formula; functional; elastic shear modulus [GPa]; modulus of elasticity [GPa]
half-Heusler BiAuCa; DFT (r2SCAN); 27.4; 71.1